Task: estimate the BEEF-vdW on rev-vdW-DF2 geometries result for an ordered monolayer of the carboxylic acid C12H24O3 (R-COOH → RCOO* + H*, R = 11-hydroxyundecyl, H* on a surface anion) on clean (101) facet of anatase-phase TiO2 (packing density 3.45 molecules/nm², 2 per supercell) (remark: not checked against measurements).
Answer: reaction energy per molecule relative to the uncoated surface and gas-phase molecules (negative = favorable) -1.74 eV